crystal & space group & system & method & ionization potential [eV] \\
\hline
double perovskite Sr2AlTaO6 & Fm-3m & (100) surface, ending in AlTaO4 over Sr2O2, from the bulk band edges & HSE06 & 7.0 \\
(100)-oriented K$_2$SrCu(NO$_2$)$_6$ surface & No. 69 & N termination above K$_2$O$_4$, from the bulk band edges & r2SCAN & 4.9 \\
Ba8HfTi7O24 & I4mm & (110) surface, ending in half a plane of O over Ba4HfTi3O4, from the bulk band edges & r2SCAN & 6.3 \\
(100)-oriented NaMoSbO$_5$ surface & No. 14 & Sb termination above O, from the bulk band edges & HSE06 & 6.2 \\